Simulation summary

Lu4Hf3O12 in P-1, (010) surface, 12.1 Å film by hybrid DFT (HSE06) → E_vac − E_VBM 7.2 eV
(100)-oriented MgNiIn surface in #62, 12.8 Å film by DFT (r2SCAN) → work function φ 4.1 eV
ScHfAg₄ in #123, neutral antisite silver on the scandium sublattice (Ag_Sc), 24-atom cell, from the pure elements by r²SCAN+rVV10 (remark: doubtful: it includes the strain energy of another functional's geometry) → energy of formation 1.7 eV
A15 V₃Pd, ruthenium-for-vanadium substitution (Ru_V), 1 in 24 by hybrid DFT (HSE06) → substitution energy -0.5 eV